Calculated properties

Calculations on BaZr2As2 (I4/mmm) with HSE (remark: without LO-TO splitting) yield a highest Γ-point phonon frequency of 263 cm^-1.